Computed values

Br8 Cd1 In3 Na3 in R3̄m was studied in r2SCAN+rVV10, where its energy separation between the two highest valence bands equals 0.24 eV.

Within r2SCAN+rVV10, Ba2HgS3 in Pnma is found to have a ΔEf of -1.8 eV per atom.